Task: estimate the PW6B95-D3(BJ)//ωB97X-D3(BJ) result for the gas-phase reaction HF + cyclo[OSiH2OSiH2OSiH2] → HOSiH2OSiH2OSiH2F (second reactant: a molecular model of a siloxane ring of three Si; surface modeled: silica) (remark: not checked against measurements).
Answer: reaction enthalpy at 298 K -54.3 kJ/mol

Task: estimate the transition-state theory on optB88-vdW//r2SCAN+rVV10 result for HfCl4 adsorbed on a full inhibitor layer of CF3COOH (bound by CF3COOH + OH* → C2O2F3* + H2O; 4.2 per nm²), less one molecule per cell, on amorphous HfO2 with 6.7 OH per nm² (1.19 nm² cell, gas at 10 Pa) (remark: not checked against measurements; one patch of a glass that a learned potential made; with estimated vibrations).
Answer: log10 of the equilibrium fractional coverage by the intact molecule, ignoring reactions (250 °C) -6.3

Task: estimate the rev-vdW-DF2 result for substitutional Sb at the W site 5.1 Å below the Si-terminated (112) surface of tetragonal WSi2.
Answer: height of Sb above the clean surface's top atoms -4.89 Å, displacement of Sb from the lattice site 0.24 Å, distance from Sb to the nearest Si 2.72 Å, distance from Sb to the nearest W 3.05 Å, Bader charge of Sb 0.14 e and largest displacement of a host atom 0.39 Å

Q: What does HSE06 give for an O vacancy with added Se near the interface of amorphous Al2O3 on amorphous InGaZnO4 (0.6 Å into the amorphous Al2O3 from interface 1) (remark: one site in one model; the passivant doesn't stay bonded at the defect; includes a wider rearrangement of the stack; its depth differs with its charge; this method missed its lab check)?
A: The transition level above valence band of amorphous InGaZnO4 (+4/+2) is 1.66 eV.

Q: What does HSE06 give for a Nb_i center in Si-I (charge +1, spin 1, about C3v symmetry, nucleus: Si with 4 Si at 2.34 to 2.46 Å and 1 Nb at 2.81 Å, 2.81 Å from the atom with the most spin, mean of 3 alike) (remark: sensitive to the k-mesh; the isotropic part lacks core polarization)?
A: The isotropic ²⁹Si hyperfine coupling a is 1.52 MHz and the axial ²⁹Si hyperfine coupling b (A∥ = a + 2b) is -2.35 MHz.

Task: estimate the ωB97X-D3(BJ) result for gaseous WO2(NH2) (name: amidodioxotungsten).
Answer: W-O distance (center to ligand) 1.709 Å, W-N distance 1.943 Å, N-W-O angle 118 degrees and O-W-O angle 116 degrees

Q: What does ωB97M-V//ωB97X-D3(BJ) give for the gas-phase ligand exchange Ir(Me-amd)(CO)2 + BH3 → IrH(CO)2 + BH2N(C(CH3)(NCH3))(CH3) (Me-amd: N,N'-dimethylacetamidinate) (remark: not checked against measurements)?
A: The reaction enthalpy at 298 K is 31.4 kJ/mol, the Gibbs energy of reaction at 100 °C and 1 bar is 16.4 kJ/mol, the Gibbs energy of reaction at 200 °C and 1 bar is 11.6 kJ/mol, the Gibbs energy of reaction at 300 °C and 1 bar is 6.6 kJ/mol and the Gibbs energy of reaction at 400 °C and 1 bar is 1.6 kJ/mol.

Q: What does HISS give for an O vacancy with added 2 F near the interface of HfO2/SiO2 on Si0.75Ge0.25(001) strained to Si (in amorphous SiO2, 0.1 Å from interface 1, where SiO2 meets the top (001) surface of Si0.75Ge0.25) (remark: one site in one model; a metastable level in HSE06; the same calculation in HSE06 missed its lab check)?
A: The transition level above valence band of Si0.75Ge0.25 (+2/+1) is 0.22 eV.

Q: What does HSE06 on r2SCAN geometries give for a Zn atom (bonded to 5 O at 1.99 to 2.39 Å) in amorphous In-Ga-Zn oxide (In:Ga:Zn = 3:1:2) (defect-free, quenched sample 5) (remark: such values missed their lab check; a learned potential made the glass; the sign means little, as η is near 1)?
A: The quadrupole coupling C_Q of ⁶⁷Zn is 18.5 MHz.

Task: estimate the a collision-limit estimate on r2SCAN-D4//PBE0-D3(BJ) result for the gas-phase reaction W(NMe2)6 → W(NMe2)5 + NMe2 (remark: not checked against measurements).
Answer: log10 of an upper bound on the high-pressure rate constant in s⁻¹ (200 °C) -4.6, log10 of an upper bound on the high-pressure rate constant in s⁻¹ (300 °C) 0.0 and log10 of an upper bound on the high-pressure rate constant in s⁻¹ (400 °C) 3.1

Task: estimate the ωB97M-V//ωB97X-D3(BJ) result for the gas-phase ligand exchange Cu(acac)2 + AlH(CH3)2 → CuH(acac) + Al(acac)(CH3)2 (acac: acetylacetonate) (remark: not checked against measurements).
Answer: reaction enthalpy at 298 K -112.4 kJ/mol, Gibbs energy of reaction at 100 °C and 1 bar -115.1 kJ/mol, Gibbs energy of reaction at 200 °C and 1 bar -116.6 kJ/mol, Gibbs energy of reaction at 300 °C and 1 bar -118.3 kJ/mol and Gibbs energy of reaction at 400 °C and 1 bar -120.1 kJ/mol

Q: What does r2SCAN with a full core hole give for an O atom (neighbours Ga at 1.85 Å (which has 4 O), Zn at 2.00 Å (4 O), In at 2.11 Å (5 O)) in low-density non-crystalline InGaZnO4 (mass density 4.75 g/cm³) (quenched sample no. 1, free of defects, convolved with a 1 eV broadening function, energies calibrated on the observed peak of ZnO) (remark: not checked against measurements; a learned potential made the glass)?
A: The peak cross-section of the O K-edge absorption (1st of 3 peaks) is 1.08 Mb, the peak cross-section of the O K-edge absorption (2nd of 3 peaks) is 0.69 Mb and the peak cross-section of the O K-edge absorption (3rd of 3 peaks) is 0.65 Mb.